{"formula": "monoclinic ZrO2", "case": "missing O atom neighboring a missing O atom, charge +1, spin 1/2, on the O site with 4 Zr at a mean 2.21 Å and the O site with 3 Zr at a mean 2.09 Å, about C1 symmetry, nucleus: Zr with 7 O at 2.05 to 2.28 Å, 6.3 Å from the atom with the most spin", "xc": "DD-PBE0 on HSE06 geometries", "remark": "hardly checked against measurements for such a metal; much of the isotropic part may be the PAW potential's error; the isotropic part is numerically unsure by about 3 MHz; the orbital term is left out, and may be large; the isotropic part lacks core polarization", "isotropic hyperfine parameter a for zirconium-91 [MHz]": -6.69}